Computed values

## Li<sub>2</sub>TaVO<sub>6</sub> [R3], uniaxial strain ε = +2% along [0001]
DFT-PBE results
orientationally averaged effective hole mass (harmonic average): 2.197 m0
energy difference ΔE with respect to the unstrained lattice: 2.254 meV per atom
uniaxial stress (tension positive): 3.653 GPa

## MgRuSn<sub>4</sub> [I4/mcm], (001) biaxial strain, ε = +1.2%
DFT-r2SCAN results
remark: doubtful
D(E) averaged from about 0.4 eV below to about 0.4 eV above E<sub>F</sub>: 0.236 states/eV per atom

## InSbSTe<sub>2</sub>, 2D sheet, at the lattice parameters of BiSbSTe<sub>2</sub>
PBE+SOC results
remark: doubtful
electron affinity: 5.1 eV

## Si<sub>2</sub>CGe [R3m], (0001) biaxial strain, ε = +4.5%
PET-OMat-S (machine-learned potential) results
volume: 17 Å³ per atom

## Mn2Fe2N [Cmmm]
DFT-PBEsol results
remark: doubtful
D(E) averaged from about 0.2 eV below to about 0.2 eV above E<sub>F</sub>: 1.201 states/eV per atom
DOS spin polarization near E<sub>F</sub>: 20.99 %

## Cd<sub>2</sub>PCl [R3m], (0001) biaxial strain, ε = +0.8%
DFT-PBE results
theoretical electronic band gap: 0.0 eV

## W<sub>2</sub>BSi [P-6m2]
DFT-PBEsol results
incompressibility: 269 GPa

## Si4Ge3C [P-43m], +3% uniaxial strain along [111]
GFN1-xTB (tight binding) results
D(E) averaged from about 0.2 eV below to about 0.2 eV above E<sub>F</sub>: 0.131 states/eV per atom
energy difference ΔE with respect to the unstrained lattice: 7.775 meV per atom
uniaxial stress (tension positive): 4.271 GPa